Simulation summary

transition-state theory on ωB97M-V//r2SCAN+rVV10 gives the reaction O-[C3H9Si]* + Si(OH)(OtBu)3 → O-Si(OtBu)3* + [C3H9Si]OH (Si(OH)(OtBu)3 = tris(tert-butoxy)(hydroxy)silane) at a full inhibitor layer of (dimethylamino)trimethylsilane (bound by SiMe3(NMe2) + H* → SiC3H9* + C2H7N; 2.8 per nm²), less one molecule per cell, on a-SiO2 (4.1 OH/nm²) (1.45 nm² cell, gas at 10 Pa) (remark: not checked against measurements; a higher saddle may lie on the way; one patch of a glass that a learned potential made; the slab has a lower form; with estimated vibrations) a log10(k/s⁻¹) from the adsorbed state at 250 °C of -18.5.

transition-state theory on ωB97M-V//r2SCAN+rVV10 predicts that the reaction [C4H9S]* + HfCl4 → Cl* + [C4H9S]HfCl3 at a full inhibitor layer of butanethiol (bound by BuSH + NH2* → C4H9S* + NH3; 3.8 per nm²) on aminated monoclinic HfO2(001) with 3.8 × 10¹⁴ cm⁻² bridging NH2 and 3.8 × 10¹⁴ cm⁻² bridging OH (1.06 nm² cell, gas at 10 Pa) (remark: not checked against measurements; from a constrained structure, not a true saddle; the constraint may raise the top; the slab has a lower form; with estimated vibrations) has a log10(k/s⁻¹) from the adsorbed state at 250 °C of 2.5.

transition-state theory on optB88-vdW//r2SCAN+rVV10 gives the reaction [C4H9S]* + HfCp(OMe)3 → OMe* + [C4H9S]Hf(C5H5)(OMe)2 (HfCp(OMe)3 = (cyclopentadienyl)trimethoxohafnium) at a full inhibitor layer of butanethiol (bound by BuSH → C4H9S* + ½ H2; 6.1 per nm²), less one molecule per cell, on clean (110) facet of W (1.48 nm² cell, gas at 10 Pa) (remark: not checked against measurements; from a constrained structure, not a true saddle; the reference layer relaxed to a lower form; with estimated vibrations) a log10(k/s⁻¹) from the adsorbed state at 250 °C of -28.9.

transition-state theory on optB88-vdW//r2SCAN+rVV10 predicts that the reaction CoCp2 → Co(C5H5)* + C5H5* (CoCp2 = bis(cyclopentadienyl)cobalt) at a full inhibitor layer of bis(dimethylamino)dimethylsilane (bound by SiMe2(NMe2)2 → SiC6H17N2* + ½ H2; 1.9 per nm²) on bare Ru(0001) (1.57 nm² cell, gas at 10 Pa) (remark: not checked against measurements; from a constrained structure, not a true saddle; the inhibitors move aside, over an unknown barrier; with estimated vibrations) has a log10(k/s⁻¹) from the adsorbed state at 250 °C of 0.1.

transition-state theory on optB88-vdW//r2SCAN+rVV10 gives the reaction Ru(tmm)(CO)3 → Ru(tmm)(CO)2* + CO* (Ru(tmm)(CO)3 = tricarbonyl(trimethylenemethane)ruthenium) at a full inhibitor layer of butylamine (bound by BuNH2 → C4H10N* + ½ H2; 6.1 per nm²) on clean (111) facet of Cu (1.48 nm² cell, gas at 10 Pa) (remark: not checked against measurements; a surface atom is drawn up, over an unknown barrier; from a constrained structure, not a true saddle; with estimated vibrations) a log10(k/s⁻¹) from the adsorbed state at 250 °C of -31.4.

transition-state theory on optB88-vdW//r2SCAN+rVV10 gives the reaction [C5H7O2]* + RuO4 → [C5H7O2]O2RuO2* at a full inhibitor layer of acetylacetone (enol) (bound by Hacac → C5H7O2* + ½ H2; 3.4 per nm²) on clean TiN(100) surface (1.78 nm² cell, gas at 10 Pa) (remark: not checked against measurements; each molecule is taken to wait as the bound ion; its electronic state is in doubt; the adsorbed precursor is ionized, so this holds only at about one per cell; with estimated vibrations) a log10(k/s⁻¹) from the adsorbed state at 250 °C of -0.7.

transition-state theory on rev-vdW-DF2//r2SCAN+rVV10 gives the reaction O-H* + MoCl5 → O-MoCl4* + HCl at a full inhibitor layer of trimethoxy(phenyl)silane (bound by SiPh(OMe)3 + H* → SiC8H11O2* + CH4O; 1.8 per nm²) on a-Al2O3 (7.2 OH/nm²) (1.11 nm² cell, gas at 10 Pa) (remark: not checked against measurements; one patch of a glass that a learned potential made; the slab has a lower form; with estimated vibrations) a log10(k/s⁻¹) from the adsorbed state at 400 °C of 3.8.

transition-state theory on optB88-vdW//r2SCAN+rVV10 gives the reaction Ru(acac)2(CO)2 → Ru(acac)2(CO)* + CO* (Ru(acac)2(CO)2 = bis(acetylacetonato)dicarbonylruthenium) on clean (111) facet of Pt (1.67 nm² cell, gas at 10 Pa) (remark: r2SCAN+rVV10 missed its lab check on sticking probabilities; the adsorbed molecule has a nearly broken bond; with estimated vibrations) a log10(k/s⁻¹) from the adsorbed state at 250 °C of 4.1.